{"compound": "orthorhombic MnSbSnSr", "space_group": "Cmcm", "method": "r2SCAN", "volume [Å³ per atom]": 28.7}
{"compound": "triclinic C₅Ge₃", "space_group": "P1", "method": "HSE06", "volume [Å³ per atom]": 11.6}